Computed values

With HSE, we obtain for CaTl<sub>3</sub> (Pm-3m) a density of states N(E) averaged over approximately E<sub>F</sub> ± 0.4 eV of 0.453 states/eV per atom.